* Pt solute atom at the [0001]-tilt Σ7 (21-30) symmetric GB in hexagonal close-packed Ru, substituting for Ru 1.1 Å from the boundary plane, one solute atom per 0.61 nm²: r2SCAN (remark: this method missed its lab check) segregation energy from a substitutional site in bulk Ru (negative if bound) -0.18 eV